Calculated properties

Within r²SCAN+rVV10, Si-substituted HfO₂ (monoclinic, P21/c) with a Si cation fraction of 6.25% (lattice-matched to the polar phase's (111) plane under -3% biaxial strain, own minimum-energy orientation, cation disorder from a single Hf₃₀Si₂O₆₄ SQS) (remark: the monoclinic phase is strongly distorted) is found to have an effective coordination number of silicon of 4.9, a mean interatomic distance from Si to its bonded neighbors of 1.737 Å, an effective coordination number of hafnium of 6.3, a mean interatomic distance from Hf to its bonded neighbors of 2.101 Å, an effective coordination number of oxygen of 3.0 and a mean interatomic distance from O to its bonded neighbors of 2.061 Å.